{"compound": "P2S2BrCl", "space_group": "Pmn21, #31", "method": "r2SCAN+D4", "calculated density [g/cm³]": 2.36}
{"compound": "InMgP3O9", "space_group": "P-6c2, #188", "system": "gap: HSE06, wavelength: 589, thickness: 500", "method": "r2SCAN with independent particles and HSE06's gap, at 589 nm", "real part of the refractive index at 589 nm (provided the direct gap exceeds the photon energy)": 1.73, "refractive-index anisotropy Δn at 589 nm (when below the direct energy gap)": 0.064}